Formula	Symmetry	Case	Method	Remark	Top optical phonon [cm-1]
HfGe3O8	Immm	using the HfTi3O8 cell parameters	MACE-MPA-0 (machine-learned potential)	without LO-TO splitting	757